First-principles data

At the DFT (r2SCAN) level, Nb2V3W (R-3m) shows an average Bader charge of Nb of 0.67 e, an average Bader charge of V of 0.13 e and an average Bader charge of W of -1.71 e. According to DFT (r2SCAN), MgPtSn2 (P21/m) has an average Bader charge of Mg of 1.56 e, an average Bader charge of Pt of -1.83 e and an average Bader charge of Sn of 0.14 e. At the DFT (r2SCAN) level, tetragonal Zr2AuAl2 (P4/mbm, No. 127) shows an average Bader charge of Zr of 1.24 e, an average Bader charge of Au of -2.81 e and an average Bader charge of Al of 0.16 e. At the r²SCAN+rVV10 level, tetragonal Cu2AsTe4 (P-42m, No. 111) shows an average Bader charge of Cu of 0.18 e, an average Bader charge of As of 0.04 e and an average Bader charge of Te of -0.10 e. At the r²SCAN+U+rVV10 level, monoclinic Rb2Cu3NpF12 (C2, No. 5) shows an average Bader charge of Rb of 0.93 e, an average Bader charge of Cu of 1.45 e, an average Bader charge of Np of 2.77 e and an average Bader charge of F of -0.75 e. According to DFT (r2SCAN), hexagonal BaMgSiO4 (P6_3, No. 173) has an average Bader charge of Ba of 1.65 e, an average Bader charge of Mg of 1.74 e, an average Bader charge of Si of 3.30 e and an average Bader charge of O of -1.67 e. According to DFT (r2SCAN), tetragonal Rh2PdIn4 (I4/mmm, No. 139) has an average Bader charge of Rh of -0.77 e, an average Bader charge of Pd of -0.67 e and an average Bader charge of In of 0.55 e. According to r²SCAN+rVV10, monoclinic C6I2F4 (P2_1/c, No. 14) has an average Bader charge of C of 0.37 e, an average Bader charge of I of 0.26 e and an average Bader charge of F of -0.68 e. At the DFT (r2SCAN) level, orthorhombic Sc2RhPtGa4 (Amm2, No. 38) shows an average Bader charge of Sc of 1.61 e, an average Bader charge of Rh of -1.37 e, an average Bader charge of Pt of -1.71 e and an average Bader charge of Ga of -0.04 e. At the r²SCAN+U+rVV10 level, monoclinic CrBr2·2H2O (C2/m, No. 12) shows an average Bader charge of Cr of 1.43 e, an average Bader charge of O of -1.27 e, an average Bader charge of H of 0.62 e and an average Bader charge of Br of -0.70 e. At the r²SCAN+rVV10 level, cubic BaCaAuBi (F-43m, No. 216) shows an average Bader charge of Ba of 1.23 e, an average Bader charge of Ca of 1.42 e, an average Bader charge of Au of -1.12 e and an average Bader charge of Bi of -1.52 e. At the DFT (r2SCAN) level, monoclinic Ag3SbCl2F6 (C2/m, No. 12) shows an average Bader charge of Ag of 0.68 e, an average Bader charge of Sb of 3.38 e, an average Bader charge of Cl of -0.54 e and an average Bader charge of F of -0.73 e. At the DFT (r2SCAN) level, monoclinic Cu2C5NH4SCl (Pc, No. 7) shows an average Bader charge of N of -1.32 e, an average Bader charge of H of 0.08 e, an average Bader charge of Cu of 0.58 e, an average Bader charge of C of 0.17 e, an average Bader charge of S of -0.37 e and an average Bader charge of Cl of -0.66 e. According to r²SCAN+U, Sr3Co2TiO9 (C2) has an average Bader charge of Sr of 1.64 e, an average Bader charge of Co of 1.76 e, an average Bader charge of Ti of 2.32 e and an average Bader charge of O of -1.19 e. At the r²SCAN+U level, Cs2LiNiF6 (C2/m) shows an average Bader charge of Cs of 0.93 e, an average Bader charge of Li of 0.91 e, an average Bader charge of Ni of 1.70 e and an average Bader charge of F of -0.75 e. At the DFT (r2SCAN) level, tetragonal LaPdAgSi2 (I-4m2, No. 119) shows an average Bader charge of La of 1.57 e, an average Bader charge of Pd of -0.71 e, an average Bader charge of Ag of -0.38 e and an average Bader charge of Si of -0.24 e.